DFT results

Sc2AlGaO6 [Cm], -1.2% biaxial strain in the (010) plane / DFT (PBE) / strain energy per atom: 3.882 meV/atom / mean in-plane stress σ∥ (positive = tensile): -4.293 GPa
Sn9Si7 [Cm], +1.2% biaxial strain in the (001) plane / DFT-LDA / strain energy per atom: 2.463 meV/atom / mean in-plane stress σ∥ (positive = tensile): 1.211 GPa
Mn2ZnSe4 [Fd-3m], -0.5% biaxial strain in the (001) plane / CHGNet 0.3.0 (machine-learned potential) / strain energy per atom: 0.052 meV/atom / mean in-plane stress σ∥ (positive = tensile): -0.110 GPa
V2Ti4HfN7 [R3m], -2.25% biaxial strain in the (0001) plane / PET-OMat-S (machine-learned potential) / strain energy per atom: 13.91 meV/atom / mean in-plane stress σ∥ (positive = tensile): -10.32 GPa
Ge3Si [C2/m], +1% uniaxial strain along [001] / DFT-LDA / strain energy per atom: 0.931 meV/atom / uniaxial stress (tension positive): 1.387 GPa
TiCaB4C4 [P4/m], -3% biaxial strain in the (001) plane, other dimensions held / PET-OMat-S (machine-learned potential) / strain energy per atom: 42.00 meV/atom / mean in-plane stress σ∥ (positive = tensile): -25.41 GPa
Ni2Co4Rh [R3m], +3% biaxial strain in the (0001) plane, other dimensions held / PET-OMat-S (machine-learned potential) / strain energy per atom: 26.97 meV/atom / mean in-plane stress σ∥ (positive = tensile): 12.07 GPa
HgMgS2 [R3m], -2.4% uniaxial strain along [11-20], other dimensions held / PBE+D3 / strain energy per atom: 3.755 meV/atom / uniaxial stress (tension positive): -2.081 GPa